Calculated properties

beta-Sr₂CrO₄, (100) face, on: cation by r2SCAN+U (remark: with the H2O split) → cation-site H₂O adsorption energy -1.45 eV, adsorption energy difference (H₂O minus NH₃) at a metal or metalloid cation site -0.51 eV
Cu₃Co₃Te₂O₁₂ [R3̄], (022̄1) face, on: cation by r2SCAN+U (remark: with the H2O split) → cation-site H₂O adsorption energy -2.01 eV
MgTi3O6 [R-3], (2-1-16) surface by r2SCAN+U → cation-site H₂O adsorption energy -1.45 eV, cation-site NH₃ adsorption energy -1.37 eV, adsorption energy difference (H₂O minus NH₃) at a metal or metalloid cation site -0.08 eV
Ba₂NiWO₆ [Fm3̄m], (100) face, on: cation by r2SCAN+U (remark: with the H2O split) → cation-site H₂O adsorption energy -1.77 eV, adsorption energy difference (H₂O minus NH₃) at a metal or metalloid cation site -0.90 eV
Sc7V9O24 [P1], (11-3) surface by r2SCAN+U (remark: with the H2O split) → cation-site H₂O adsorption energy -1.89 eV, adsorption energy difference (H₂O minus NH₃) at a metal or metalloid cation site -0.87 eV
CoTi2O5 [Cmcm], (110) surface, on: cation by r2SCAN+U → cation-site H₂O adsorption energy -0.93 eV, cation-site NH₃ adsorption energy -1.09 eV, adsorption energy difference (H₂O minus NH₃) at a metal or metalloid cation site 0.15 eV
ZnNi₉O₁₀ [P1̄], (120) face by r2SCAN+U → cation-site H₂O adsorption energy -0.63 eV, cation-site CO adsorption energy -0.51 eV, adsorption energy difference (CO minus H₂O) at a metal or metalloid cation site 0.12 eV
SrGa₂O(BO₃)₂ [R3̄c], (0001) face, on: cation by r2SCAN meta-GGA → cation-site H₂O adsorption energy -1.10 eV, cation-site NH₃ adsorption energy -0.96 eV, adsorption energy difference (H₂O minus NH₃) at a metal or metalloid cation site -0.14 eV
TaBO₄ [I4₁/amd], (100) face, on: cation by r2SCAN meta-GGA (remark: with the H2O split) → cation-site H₂O adsorption energy -1.60 eV, adsorption energy difference (H₂O minus NH₃) at a metal or metalloid cation site -0.17 eV
BaGd₂NiO₅ [Immm], (010) face by r2SCAN+U (remark: with the H2O split) → cation-site H₂O adsorption energy -1.67 eV, adsorption energy difference (CO minus H₂O) at a metal or metalloid cation site 1.35 eV
Magnéli phase V₉O₁₇, (104̄) face by r2SCAN+U (remark: with the H2O split) → cation-site H₂O adsorption energy -1.58 eV, adsorption energy difference (CO minus H₂O) at a metal or metalloid cation site 0.58 eV
ScCrO₃ [R3c], (112̄0) face, on: cation by r2SCAN meta-GGA (remark: with the H2O split) → cation-site H₂O adsorption energy -2.16 eV, adsorption energy difference (H₂O minus NH₃) at a metal or metalloid cation site -0.73 eV
RbY3O5 [Pnma], (001) surface, on: cation by r2SCAN meta-GGA (remark: with the H2O split) → cation-site H₂O adsorption energy -1.83 eV
NaCdAsO₄ [Pnma], (010) face by r2SCAN meta-GGA → cation-site H₂O adsorption energy -1.33 eV, cation-site NH₃ adsorption energy -0.90 eV, adsorption energy difference (H₂O minus NH₃) at a metal or metalloid cation site -0.43 eV
SnVO₄ [I4₁md], (100) face, on: cation by r2SCAN+U (remark: with the H2O split) → cation-site H₂O adsorption energy -1.30 eV, adsorption energy difference (H₂O minus NH₃) at a metal or metalloid cation site 0.03 eV
CrSnAsO₆ [P4₂nm], (100) face by r2SCAN+U → cation-site H₂O adsorption energy -1.58 eV, cation-site NH₃ adsorption energy -1.89 eV, adsorption energy difference (H₂O minus NH₃) at a metal or metalloid cation site 0.31 eV